Computed values

## BN in the cubic F-43m structure with 3.12% of the B atoms replaced by Be (2.7×10²¹ cm⁻³), periodic neutral impurities, r2SCAN lattice of the undoped host, spin-orbit coupling neglected
LAK on r2SCAN geometries results
remark: the same calculation in HSE06 missed its lab check
optical effective mass of holes m*_opt: 0.756 m₀
bare plasma frequency ω_p: 2.20 eV

## 2H-phase MoS2 (P63/mmc) with 3.12% Ta-for-Mo substitution (dopant concentration 5.8×10²⁰ cm⁻³), periodically doped bulk layered solid, neutral dopants, cell held at the pristine r2SCAN+rVV10 size and shape, no spin-orbit interaction
TASK on r2SCAN+rVV10 geometries results
remark: the same calculation in HSE06 missed its lab check
optical effective mass of holes m*_opt: 0.826 m₀
bare plasma frequency ω_p: 0.981 eV

## Fd-3m silicon host with beryllium impurities at 3.12% occupancy of the Si site (1.5×10²¹ cm⁻³), periodic neutral impurities, r2SCAN lattice of the undoped host, spin-orbit coupling neglected
r2SCAN meta-GGA results
remark: the same calculation in HSE06 missed its lab check
optical effective mass of holes m*_opt: 0.440 m₀
bare plasma frequency ω_p: 3.12 eV